Computed values

* tetragonal Ac2SeSCl2 (P-4m2, tetragonal): PBEsol direction-averaged optical dielectric constant 5.024, directionally averaged long-wavelength refractive index 2.241, refractive index difference n_e − n_o 0.001
* tetragonal SnCs2Cl3Br (I4mm, tetragonal): SevenNet-0 (machine-learned potential) heat of formation -1.65 eV/atom
* tetragonal PdZr2Sb3 (P-4m2, tetragonal): vdW-DF3-opt2 atomic volume 22.3 Å3/atom
* tetragonal BiCu2Ag2Sb (P-4m2, tetragonal): LDA atomic volume 19.3 Å3/atom
* monoclinic GaCsTe2 (C2, monoclinic): PBEsol frequency of the lowest Γ-point optical mode (negative values denote imaginary frequencies) 20.70 cm^-1, direction-averaged optical dielectric constant 4.864, directionally averaged long-wavelength refractive index 2.205
* hexagonal ZnBaBO3F (P-6, hexagonal), +3% biaxial strain in the (11-20) plane: r2SCAN total energy per atom referenced to zero strain 9.981 meV/atom, avg. in-plane stress (+ = tension) 3.744 GPa
* cubic NiIrBa2O6 (Fm-3m, cubic): optB86b-vdW density of states N(E) averaged over approximately E_F ± 0.2 eV 0.328 states/eV per atom, electron spin polarization in an energy window around E_F 57.44 %, maximum atom-resolved spin moment 1.645 μB
* tetragonal CuSc2La (P4mm, tetragonal): PBEsol density of states N(E) averaged over approximately E_F ± 0.2 eV 1.673 states/eV per atom, average Fermi velocity 2.032 10⁵ m/s